Computed values

Q: What does r²SCAN+rVV10, for the best-conducting or the mean polarisation give for the zirconium cobalt silicide ZrCo3Si2 [C2/m] (remark: above a zero of ε1 at 2.41 eV that is too damped to count)?
A: The lowest plasmon energy for the most conductive or the average polarisation is 19.91 eV.

Q: What does r²SCAN+rVV10, for the best-conducting or the mean polarisation give for the zirconium bismuth antimonide Zr3Bi2Sb [Cmcm] (remark: above a zero of ε1 at 0.32 eV that is too damped to count)?
A: The lowest plasmon energy for the most conductive or the average polarisation is 16.77 eV.

Task: estimate the r²SCAN, for the best-conducting or the mean polarisation result for Ca2PrRh intermetallic [Pnma] (remark: above a zero of ε1 at 0.91 eV that is too damped to count).
Answer: lowest plasmon energy for the most conductive or the average polarisation 10.55 eV

Task: estimate the r²SCAN, for the best-conducting or the mean polarisation result for LaIrSn [P-62m] (remark: above a zero of ε1 at 0.86 eV that is too damped to count).
Answer: lowest plasmon energy for the most conductive or the average polarisation 13.69 eV

Q: What does r²SCAN, for the best-conducting or the mean polarisation give for SrMn3Al9 intermetallic [C2/m] (remark: above a zero of ε1 at 0.95 eV that is too damped to count)?
A: The lowest plasmon energy for the most conductive or the average polarisation is 15.67 eV.

Q: What does r²SCAN, for the best-conducting or the mean polarisation give for Ti4CO5 [C2/m] (remark: above a zero of ε1 at 1.59 eV that is too damped to count)?
A: The lowest plasmon energy for the most conductive or the average polarisation is 12.44 eV.

Q: What does r²SCAN+rVV10, for the best-conducting or the mean polarisation give for PbSn3 intermetallic [P-4m2] (remark: above a zero of ε1 at 0.27 eV that is too damped to count)?
A: The lowest plasmon energy for the most conductive or the average polarisation is 12.62 eV.

Q: What does r²SCAN, for the best-conducting or the mean polarisation give for Sc3TiNi4 intermetallic [P4/mmm] (remark: above a zero of ε1 at 1.99 eV that is too damped to count)?
A: The lowest plasmon energy for the most conductive or the average polarisation is 14.28 eV.

Task: estimate the r²SCAN+rVV10, for the best-conducting or the mean polarisation result for Y2Te [I4/mmm] (remark: above a zero of ε1 at 0.81 eV that is too damped to count).
Answer: lowest plasmon energy for the most conductive or the average polarisation 14.88 eV

Q: What does r²SCAN, for the best-conducting or the mean polarisation give for the zirconium iron silicide ZrFe3Si2 [Pmmn] (wavelength: 633, thickness: 10) (remark: above a zero of ε1 at 0.90 eV that is too damped to count)?
A: The lowest plasmon energy for the most conductive or the average polarisation is 19.30 eV.

Q: What does r²SCAN, for the best-conducting or the mean polarisation give for Ti3Mn2Rh intermetallic [P4/mmm] (remark: above a zero of ε1 at 0.94 eV that is too damped to count)?
A: The lowest plasmon energy for the most conductive or the average polarisation is 10.24 eV.

Task: estimate the r²SCAN, for the best-conducting or the mean polarisation result for the yttrium germanide Y2Ge5 [Pmmn] (wavelength: 633, thickness: 10) (remark: above a zero of ε1 at 3.15 eV that is too damped to count).
Answer: lowest plasmon energy for the most conductive or the average polarisation 16.31 eV

Task: estimate the r²SCAN+rVV10, for the best-conducting or the mean polarisation result for YTh3 intermetallic [Pm-3m].
Answer: lowest plasmon energy for the most conductive or the average polarisation 8.96 eV

Q: What does r²SCAN+rVV10, for the best-conducting or the mean polarisation give for Sc4AsTe3 [P6_3/mmc] (remark: above a zero of ε1 at 1.53 eV that is too damped to count)?
A: The lowest plasmon energy for the most conductive or the average polarisation is 16.80 eV.

Q: What does r²SCAN, for the best-conducting or the mean polarisation give for Ca2Rh12Sb7 [P-6] (remark: above a zero of ε1 at 0.30 eV that is too damped to count)?
A: The lowest plasmon energy for the most conductive or the average polarisation is 16.05 eV.

Task: estimate the r²SCAN, for the best-conducting or the mean polarisation result for the zirconium gallium carbide Zr4GaC2 [Cmcm] (remark: above a zero of ε1 at 1.34 eV that is too damped to count).
Answer: lowest plasmon energy for the most conductive or the average polarisation 18.02 eV

Task: estimate the r²SCAN, for the best-conducting or the mean polarisation result for the magnesium platinum gallium germanide Mg4Pt2GaGe [P4/mmm].
Answer: lowest plasmon energy for the most conductive or the average polarisation 15.70 eV

Q: What does r²SCAN, for the best-conducting or the mean polarisation give for the iron aluminum germanide Fe4AlGe [C2/m] (wavelength: 633, thickness: 10) (remark: above a zero of ε1 at 1.70 eV that is too damped to count)?
A: The lowest plasmon energy for the most conductive or the average polarisation is 19.78 eV.

Q: What does r²SCAN, for the best-conducting or the mean polarisation give for the tantalum vanadium carbide Ta2VC3 [C2/m] (remark: above a zero of ε1 at 2.12 eV that is too damped to count)?
A: The lowest plasmon energy for the most conductive or the average polarisation is 23.68 eV.

Q: What does r²SCAN, for the best-conducting or the mean polarisation give for Tm3Pd4Ge4 [Immm] (remark: above a zero of ε1 at 0.99 eV that is too damped to count)?
A: The lowest plasmon energy for the most conductive or the average polarisation is 15.75 eV.

Q: What does r²SCAN, for the best-conducting or the mean polarisation give for L21 Cu2HfAl (remark: above a zero of ε1 at 1.14 eV that is too damped to count)?
A: The lowest plasmon energy for the most conductive or the average polarisation is 16.36 eV.

Q: What does r²SCAN, for the best-conducting or the mean polarisation give for Tb4GeTe3 [Cmmm] (remark: above a zero of ε1 at 1.32 eV that is too damped to count)?
A: The lowest plasmon energy for the most conductive or the average polarisation is 16.03 eV.

Task: estimate the r²SCAN, for the best-conducting or the mean polarisation result for InSn2Te3 [P-3m1] (remark: above a zero of ε1 at 0.92 eV that is too damped to count).
Answer: lowest plasmon energy for the most conductive or the average polarisation 14.44 eV

Q: What does PBEsol, for the best-conducting or the mean polarisation give for the gallium niobium nitride GaNb3N4 [Pm-3m] (wavelength: 800, thickness: 10) (remark: above a zero of ε1 at 3.16 eV that is too damped to count)?
A: The lowest plasmon energy for the most conductive or the average polarisation is 14.65 eV.

Q: What does r²SCAN, for the best-conducting or the mean polarisation give for Sc4PtGa3 intermetallic [Pmm2] (remark: above a zero of ε1 at 2.88 eV that is too damped to count)?
A: The lowest plasmon energy for the most conductive or the average polarisation is 13.94 eV.

Q: What does r²SCAN, for the best-conducting or the mean polarisation give for W2Si [Fddd] (remark: above a zero of ε1 at 2.21 eV that is too damped to count)?
A: The lowest plasmon energy for the most conductive or the average polarisation is 23.59 eV.

Q: What does r²SCAN, for the best-conducting or the mean polarisation give for ZrTiCo intermetallic [Imma] (remark: above a zero of ε1 at 0.39 eV that is too damped to count)?
A: The lowest plasmon energy for the most conductive or the average polarisation is 17.15 eV.

Q: What does r²SCAN, for the best-conducting or the mean polarisation give for Sc12Ni6Bi intermetallic [R-3] (remark: above a zero of ε1 at 0.41 eV that is too damped to count)?
A: The lowest plasmon energy for the most conductive or the average polarisation is 13.27 eV.

Task: estimate the r²SCAN, for the best-conducting or the mean polarisation result for the thorium iridium bromide Th2IrBr2 [R-3m] (remark: above a zero of ε1 at 0.71 eV that is too damped to count).
Answer: lowest plasmon energy for the most conductive or the average polarisation 4.29 eV

Task: estimate the PBEsol, for the best-conducting or the mean polarisation result for LaAu3In4 intermetallic [P4/mmm] (wavelength: 300, thickness: 10).
Answer: lowest plasmon energy for the most conductive or the average polarisation 10.80 eV

Task: estimate the r²SCAN+rVV10, for the best-conducting or the mean polarisation result for SbTeSe4 [P2/m] (remark: above a zero of ε1 at 0.48 eV that is too damped to count).
Answer: lowest plasmon energy for the most conductive or the average polarisation 7.62 eV

Task: estimate the r²SCAN, for the best-conducting or the mean polarisation result for the magnesium zirconium nitride MgZr4N5 [I4/m].
Answer: lowest plasmon energy for the most conductive or the average polarisation 2.78 eV